Crystal; System; Method; E_strain [meV/atom]; Axial stress under uniaxial loading (tensile positive) [GPa]
NaCl-type SnSe; uniaxially strained by -1.5% along [001]; LDA; 3.029; -2.538